Computed values

crystal & space group & functional & result \\
\hline
AgCuIn$_2$Sn$_2$S$_8$ & No. 44 & r2SCAN & density ρ 4.88 g/cm3; ΔE vs. competing phases 9 meV per atom; E$_{coh}$ 3.55 eV/atom \\
InWO$_4$ & No. 65 & r2SCAN & density ρ 8.31 g/cm3; ΔE vs. competing phases 53 meV per atom; E$_{coh}$ 5.65 eV/atom \\
Mn$_2$Ni$_5$Ge & No. 123 & r2SCAN & density ρ 8.48 g/cm3; ΔE vs. competing phases 23 meV per atom; E$_{coh}$ 4.45 eV/atom; total density of states (TDOS) at E$_F$ 0.48 per eV per atom \\
Sr$_2$Ga$_2$GeO$_7$ melilite & - & r2SCAN+rVV10 & density ρ 4.82 g/cm3; ΔE vs. competing phases 13 meV per atom; E$_{coh}$ 5.38 eV/atom \\